First-principles data

| crystal | case | method | remark | segregation energy from the film's middle (negative if favorable) [eV per Sr] |
|---|---|---|---|---|
| a free-standing (100) film of 6 cation layers cut from polar orthorhombic (Pca21) ZrO2 | polar axis c, 1×2 cell, bare, doped with 1 Sr for Zr and 1 O vacancy per 51 Å² cell, dopants in the second cation layer | LDA on r2SCAN+rVV10 geometries | the same calculation in r2SCAN+rVV10 missed its lab check; includes a move of the O vacancy to the surface; the doped film is only metastable with the dopants in the middle | -0.830 |
| unsupported 6-cation-layer Hf0.5Zr0.5O2 (-111) slab cleaved from the monoclinic P21/c phase | Hf and Zr in alternate planes, bare, doped with 1 Sr for Hf and 1 O vacancy per 44 Å² cell, dopants in the outermost cation layer | one-shot HSE06 on r2SCAN+rVV10 orbitals and geometries | the same calculation in r2SCAN+rVV10 missed its lab check | -2.491 |